First-principles data

Rb2CoSe2 in Ibam, neutral point defect Co_{i}, 30-atom cell, from the pure elements / r2SCAN meta-GGA (remark: not the ground state) / E_form: 1.91 eV
Sc2ZnGa, (110) slab, about 9 Å thick, with In for the outermost Ga / HSE06 hybrid DFT / workfunction: 4.02 eV
Ti2TaW2Mo4 in C2/m / r²SCAN+SOC / electronic DOS in a window of about ±0.2 eV centered on the Fermi energy: 0.736 states/eV per atom
Pt3Cu5 in Cmmm, point defect Cd_{Cu} (site 1 of 3), 1 in 20 / r²SCAN+SOC (remark: doubtful: it includes the strain energy of another functional's geometry) / substitutional energy: -0.18 eV
Mg3Ag3Zn2 in P-1, point defect Pd_{Ag} (8-fold site), 1 in 12 / PET-MAD-S 1.6 (machine-learned potential) / substitutional energy: -1.11 eV
Pt2ZnGa2 in P4/mbm / vdW-DF-C09 / electronic DOS in a window of about ±0.2 eV centered on the Fermi energy: 0.190 states/eV per atom
MnFe7 in I4/mmm, (100)-oriented surface, 9.9 Å film / vdW-DF2 / net spin moment: 2.15 μB per atom
IrCo5 in P-62m, (10-10)-oriented surface, 3.8 Å film / DFT (PBEsol) / net spin moment: 1.64 μB per atom
ordered Ti2ZnAl1.5Ga1.5 in Cm / PET-OMAD-S (machine-learned potential) / arithmetic mean of the Voigt and Reuss shear moduli: 72.45 GPa / Hill-averaged Young's modulus: 177.6 GPa / ω_max(Γ) of the simulation cell: 343.7 cm^-1 / energy relative to the composition-weighted average of Ti2ZnAl3 and Ti2ZnGa3 in their Cmmm forms: -3.850 meV/atom / Hill-averaged Poisson ratio: 0.226 / polycrystalline longitudinal sound velocity: 6.035 km s⁻¹
FeCo3Ni2 in C2/m, (110)-oriented surface, 9.6 Å film / HSE12s (remark: doubtful: it includes the strain energy of another functional's geometry) / γ_surf: 1.51 J/m²
ordered In0.25Ga0.75As0.5Sb0.5 in C2, point defect Cd_{Ga} (site 2 of 2), 1 in 12 / r2SCAN meta-GGA / length of lattice vector a: 13.44 Å / lattice parameter b: 6.023 Å / c: 6.026 Å / ⟨d⟩ from the doped site to its 4 NNs: 2.693 Å / atomic volume change ΔΩ/Ω_0: 1.059 %
CdZn2Se3 in P3m1 / r2SCAN meta-GGA / length of lattice vector a: 4.107 Å / c: 10.16 Å
Sr2IrO3, (100) slab, about 7 Å thick (on the ordered crystal's own axes) / r2SCAN meta-GGA / electronic DOS in a window of about ±0.2 eV centered on the Fermi energy: 0.407 states/eV per atom
Ca3AsP2 in P-62m, neutral N interstitial, 36-atom cell / r2SCAN meta-GGA / net μ_spin per cell: 1 Bohr magnetons / maximum atom-resolved spin moment: 0.187 Bohr magnetons
Zr3Pt2AuAl3 in P-62m, (10-10)-oriented surface, 11.8 Å film / r2SCAN meta-GGA / γ_surf: 2.08 J/m²
ordered In0.2Ga0.6Al0.2P in Imm2 / DFT (PBEsol) (remark: without LO-TO splitting) / highest optical phonon frequency at Γ: 444 cm^-1
SrCa2Zn5Ga4 in C2 / DFT (PBEsol) / electronic DOS in a window of about ±0.4 eV centered on the Fermi energy: 0.368 states/eV per atom / arithmetic mean of the Voigt and Reuss shear moduli: 36.14 GPa / Hill-averaged Young's modulus: 90.24 GPa / ω_max(Γ) of the simulation cell: 217.5 cm^-1 / energy relative to the composition-weighted average of SrCa2Zn9 and SrCa2Ga9 in their R-3m forms: -38.16 meV/atom / Hill-averaged Poisson ratio: 0.248
BaMo3Te3 in P63/m, (0001) surface, 4.6 Å film / HSE06 hybrid DFT / E_vac − E_CBM: 3.40 eV
MgNbRuAl in F-43m, (110)-oriented surface, 17.7 Å film / r2SCAN meta-GGA / mean nearest-neighbour distance: 2.656 Å / film thickness (nucleus to nucleus): 17.18 Å / minimum interatomic distance: 2.541 Å
Ti2W in I4/mmm, (110)-oriented surface, 13.5 Å film / EAM (force field) / γ_surf: 1.71 J/m²
Ca5MnP4 in Cm / HSE12s (remark: not the ground state) / maximum atom-resolved spin moment: 4.496 Bohr magnetons
Y6Ga6Se2S in C2/m / DFT (PBEsol) / V/N: 21.1 Å^3/atom
LaRuCoB2 in I-4m2, (100) surface, 7.5 Å film / r2SCAN meta-GGA / workfunction: 4.03 eV
A15 V3Ir in Pm-3n, point defect Rh_{Ir}, 1 in 8 / DFT (PBEsol) / electronic DOS in a window of about ±0.4 eV centered on the Fermi energy: 0.843 states/eV per atom
Ba5Ta4O15 in P-3m1, point defect Hf_{Ba} (site 1 of 3), 1 in 5 / r2SCAN meta-GGA (remark: doubtful: the result may have an error that comes from the set-up or the analysis) / ⟨d⟩ from the doped site to its 12 NNs: 2.745 Å
BiInO3 in Pna21, (100) surface, 11.9 Å film / HSEsol / E_vac − E_CBM: 3.23 eV
ordered Mg0.25Cd0.5Zn0.25Te in Pm, point defect Al_{Zn}, 1 in 4 / B3LYP / computed HOMO-LUMO gap: 0.000 eV
Ni2AuGa in Pmma, (100)-oriented surface, 8.9 Å film / HSE06 hybrid DFT / electronic DOS in a window of about ±0.2 eV centered on the Fermi energy: 0.385 states/eV per atom
Cs2LaAgI6 in P-3m1, (10-10)-oriented surface, 14.5 Å film / PBEsol+D3 / VBM depth below vacuum: 4.87 eV
UPdIn in P31m, neutral point defect V_{In}, 27-atom cell / HSE06 hybrid DFT / electronic DOS in a window of about ±0.4 eV centered on the Fermi energy: 0.542 states/eV per atom / spin polarization around the Fermi energy: 10.35 % / net μ_spin per cell: 23.27 Bohr magnetons / maximum atom-resolved spin moment: 2.217 Bohr magnetons
CsSrSbBr6 in P312, (11-20)-oriented surface, 15.2 Å film / DFT-LDA (remark: doubtful: the cells may differ in a second way, such as a distortion that only some of them made, so their differences needn't come from the stated change) / VBM depth below vacuum: 6.54 eV
Na3Ag3Mn3Te5S in Cm, close pair / PBEsol+DMFT (remark: not the ground state) / maximum long-time d-shell magnetic moment in the paramagnetic phase: 4.831 Bohr magnetons / maximum short-time (τ = 0) d-shell moment: 4.849 Bohr magnetons